DFT results

formula & space group & case & functional & remark & result \\
\hline
AgScSe$_2$ & #160 & (10-14)-oriented surface & r²SCAN & may be polar & γ$_{surf}$ 0.47 J/m2 \\
Lu$_3$BiMo$_2$O$_{12}$ & #2 & - & Boltzmann equation in r²SCAN+U & - & off-diagonal share of the phonon thermal conductivity at 300 K in an r2SCAN+U BTE calculation 23.98 %; lattice thermal conductivity anisotropy κ$_{max}$/κ$_{min}$ at 300 K (r2SCAN+U, BTE) 2.18; smallest principal value of the lattice thermal conductivity tensor at 300 K from the Boltzmann transport equation with r²SCAN+U 1.58 W/m·K; mean relative phonon linewidth at 300 K (r2SCAN+U) 2.4 %; isotropically averaged lattice contribution to the thermal conductivity at 300 K (DFT+U, r2SCAN functional) 2.53 W/m·K \\
BaGaSiH & #160 & - & HSE06+D3 & - & calculated smallest direct band-gap energy E$_g$,dir 1.29 eV; crystallographic density D$_x$ 4.75 g/cm^3; formation energy with respect to competing phases 113 meV atom⁻¹ \\
Zn2AsP & P212121 & - & HSE06 with spin-orbit coupling & - & calculated electronic band gap 1.12 eV \\
sodium lutetium tetrafluoride (NaLuF$_4$) & #12 & - & r²SCAN & - & calculated electronic band gap 7.09 eV \\
InGeAsS & P3m1 & wavelength: 580, thickness: 500, diameter: 5, bias: 0, gap: HSE06, bands: semilocal & AMSET (on r²SCAN's bands) & - & electron mobility in the photodiode 551.4 cm²/Vs; photodiode hole mobility μ$_h$ 224.0 cm²/Vs \\
LuTaP$_2$ & #194 & - & r²SCAN & - & mean atomic volume 18.4 Å^3/atom \\
GdMnNi$_2$Cu$_2$ & #65 & - & r²SCAN & - & heat of formation -0.24 eV atom⁻¹ \\
CuTaO$_3$ & #167 & - & HSE06 & - & highest Γ-point phonon frequency without LO–TO splitting (HSE06) 893 cm-1; maximum IR mode intensity calculated with HSE06 1868 km/mol per formula unit; HSE06 total integrated infrared absorption intensity per unit volume 149.23 km/mol per Å³; fraction of the total IR intensity in the strongest line (HSE06) 23 %; ν (strongest IR line, HSE06) 303 cm-1 \\
PbReO$_3$F$_3$ & #146 & - & HSE06 & - & calculated smallest direct band-gap energy E$_g$,dir 5.07 eV; calculated electronic band gap E$_g$ with SOC included 4.67 eV \\
CsZn2AlTe4 & Ama2 & - & HSEsol & - & heat of formation -0.71 eV atom⁻¹ \\
Ti5O8 & C2/m & - & r²SCAN & - & largest local moment 0.34 μB; magnetization 0.00 T; absolute value of the spin polarization at E$_F$ 0.00 %; lowest energy among non-FM spin configurations, referenced to FM -7 meV per magnetic atom \\